MnFeCo [P3m1] / MEAM (force field) / stiffness matrix element C44: 45.05 GPa / Hill-averaged Poisson ratio: 0.356 / longitudinal sound speed in the polycrystalline material: 5.566 km/s / S-wave velocity of the polycrystalline material: 2.630 km/s / Θ_D (elastic): 388.4 K
PdNiSi [P31m], Pt substituting for Ni, 1 in 9 / PBE / a: 6.157 Å / c: 3.552 Å / average distance from the dopant site to its 4 nearest neighbors: 2.417 Å / relative change in volume per atom: 1.870 %
RuGe [Pm-3m] / PBEsol (remark: doubtful: it includes the strain energy of another functional's geometry) / formation energy per atom: -0.28 eV atom⁻¹
chalcopyrite CuInTe2 (110), 8.7-Å-thick slab / PBE / electron affinity (EA): 3.77 eV
ordered Ga0.2Al0.8P (100) [Imm2], 7.7-Å-thick slab / r2SCAN / electron affinity (EA): 4.27 eV
LiAgCl2 (11-20) [R-3m], 3.7-Å-thick slab / PBE0@PBE / electron affinity (EA): 2.47 eV
Fe2B [I4/mcm] / LDA / a: 4.944 Å / c: 4.043 Å / D_calc: 8.235 g/cm^3 / average nearest-neighbour interatomic distance: 2.081 Å / minimum distance between any two atoms: 2.021 Å [experimental value: a = 5.078 Å (CuAl2 type), density 7.3 g/cm³ (tetragonal)]
InS, sheet / LDA / electron affinity (EA): 5.03 eV